Computed values

CuMgO2 (Amm2); DFT (PBEsol); mass per unit volume: 4.642 g/cc; nearest-neighbor distance averaged over all atoms: 1.977 Å; cell parameter a: 4.045 Å; lattice parameter b: 3.697 Å; lattice parameter c: 5.734 Å; mean bond length between the Cu site and its 4 nearest neighbours: 1.976 Å
W3Mo5N8 (P3m1), at 6 GPa; MS2; DOS within ~0.4 eV of EF: 0.349 states/eV per atom
ordered Rb0.5K0.5Cl (P4/mmm), [100] axis strained uniaxially by +1.5%; HSE06 hybrid DFT; calculated band gap Eg: 6.16 eV
ordered Mo0.5W0.5O3 (Amm2), (001)-plane biaxial strain: +1.6%, cell clamped out of plane; DFT (PBEsol) (remark: doubtful); calculated minimum direct band gap: 1.364 eV